* NbIrSe4 in Pmn21: HSE06 calculated direct band gap 0.56 eV, calculated band gap with SOC 0.44 eV, calculated minimum direct band gap with spin-orbit coupling 0.44 eV